When a sheet of α-germanium monosulfide (3-layer slab) is calculated with rev-vdW-DF2, the electron effective mass is 1.55 m0.
We ran PW91 on Li₃LaAg₄ (Im-3m) and found that its volume per atom is 20.5 A^3/atom.
We ran GGA-PBEsol on β-cobalt(001) (15.6 Å thick film) and found that its workfunction is 4.80 eV. Experimentally, Co (fcc, Fm-3m) has a work function of 5 eV.
When ordered Cd₀.₂₅Zn₀.₇₅O(010) (Cm) (5.0 Å thick film) is calculated with GGA-PBEsol, the valence band maximum below the vacuum level is 5.95 eV.
When β-silicon nitride(0001) (5.9 Å thick film) is calculated with GGA-PBEsol, the electron affinity is 3.95 eV. When Si3N4 (amorphous) is measured, the electron affinity is 2.1 eV.
We ran HSE06@PBE on β-gallium oxide (C2/m) and found that its computed direct gap Eg,dir is 4.013 eV. Experiment gives it a smallest direct gap of 4.9 eV (β, ARPES).
We ran PBE+D3(BJ) on PdTa₂S₂Se₄ (Cm) and found that its heat of formation is -0.77 eV/atom.
When Th₃Rh₃AlGa₂ (Amm2) is calculated with DFT-LDA (remark: doubtful: it includes the strain energy of another functional's geometry), the heat of formation is -0.89 eV/atom.
When a sheet of ordered InSe₀.₅S₀.₅ (R3m) (2-layer slab) is calculated with PBE+D3 (remark: doubtful), the electron affinity is 4.88 eV.
We ran GGA-PBE on Zn substituting for Li (site 1 of 2) in Li2TaNbO6 (R3) (1 in 8) and found that its substitution energy is 3.10 eV.
When the (001) surface of rock-salt LiCl (Fm-3m) (7.7 Å film) is calculated with DFT-LDA (remark: doubtful: it includes the strain energy of another functional's geometry), the surface energy σ is 0.32 J m⁻².
When ordered Sn₀.₅Ge₀.₅O₂(010) (Cmmm) (6.6 Å thick film) is calculated with HSE06@PBE, the valence band maximum below the vacuum level is 9.05 eV.
When CoNi₂Cu(110) (Pmm2) (4.0 Å thick film) is calculated with WC, the net magnetization is 0.78 Bohr magnetons per atom.
We ran LDA+U on ordered Mg₀.₂Zn₀.₈S(11-20) (R3m) (5.8 Å thick film) and found that its electron affinity is 3.70 eV.
We ran GGA-PBE on ordered AlP₀.₅As₀.₅(11-20) (R3m) (15.8 Å thick film) and found that its electron affinity is 4.50 eV.
We ran GGA-PBE on tetragonal zirconium oxysulfide(100) (P4/nmm) (3.6 Å thick film) and found that its electron affinity is 4.36 eV.
We ran DFT-LDA on Ca₂ZnSn(010) (Amm2) (6.5 Å thick film) (remark: doubtful: it includes the strain energy of another functional's geometry) and found that its surface energy σ is 0.75 J m⁻².
We ran PBE+D2 on delta′-LiAl₃(111) (Pm-3m) (11.6 Å thick film) and found that its workfunction is 4.00 eV.
When the (100) surface of TiNiGe (Pnma) (12.3 Å film) is calculated with GGA-PBE (remark: doubtful: it includes the strain energy of another functional's geometry), the surface energy σ is 2.33 J m⁻².
We ran GGA-PBEsol on c-boron nitride(110) (6.4 Å thick film) and found that its valence band maximum below the vacuum level is 6.58 eV.
We ran PBE+D3(BJ) on a sheet of Bi₂Sb₄Se₆Te₃ (C2/m) (1-layer) and found that its cleaving energy is 0.41 J m⁻².
When GaAlNP (R3m) is calculated with GGA-PBEsol (remark: doubtful: it includes the strain energy of another functional's geometry), the heat of formation is -0.55 eV/atom.
When Sb-site Si in Ag₃Sb (Pmmn) (25% Si-doped, under +2% (010) epitaxial strain) is calculated with GGA-PBE, the N(E) within ~0.4 eV of EF is 0.261 states/eV per atom.
When ordered Sn₀.₈Ge₀.₂Se₀.₂Te₀.₈(11-20) (R3m) (8.7 Å thick film) is calculated with WC, the electron affinity is 3.93 eV.
When Zn substituting for Ni in half-Heusler NiMnSb (F-43m) (1 in 8) is calculated with GGA-PBE, the N(E) within ~0.4 eV of EF is 0.309 states/eV per atom, the electron spin polarization in an energy window around EF is 43.20 %, the total magnetic moment per cell is 33.99 μ_B and the maximum atom-resolved spin moment is 3.831 μ_B.
We ran BLYP on TiTaCN(11-20) (R3m) (4.6 Å thick film) (remark: doubtful: it includes the strain energy of another functional's geometry) and found that its surface energy σ is 2.66 J m⁻².
When the (010) surface of TiTaCoAl3 (Amm2) (5.6 Å film) is calculated with GGA-PBEsol, the surface energy σ is 2.04 J m⁻².
When Cu₄Zn(110) (I4/m) (8.2 Å thick film) is calculated with GGA-PBE, the N(E) within ~0.2 eV of EF is 0.320 states/eV per atom.
We ran DFT-LDA on ordered In₀.₅Ga₀.₅S₀.₅Te₀.₅(100) (Pmn2₁) (4.1 Å thick film) and found that its valence band maximum below the vacuum level is 5.36 eV.
We ran r²SCAN on Ga-site Pb in a sheet of ordered In₀.₅Ga₀.₅S (substitution level 1/9) (remark: doubtful) and found that its electron affinity is 5.15 eV.
We ran PBE+D3(BJ) on Ti₂MoReS₈ (Pmm2) and found that its computed bandgap is 0.00 eV.
When CuSnO2 (P4mm) is calculated with PBE+U+D3(BJ), the N(E) within ~0.2 eV of EF is 0.403 states/eV per atom and the average electron speed at the Fermi level is 3.537 10⁵ m/s.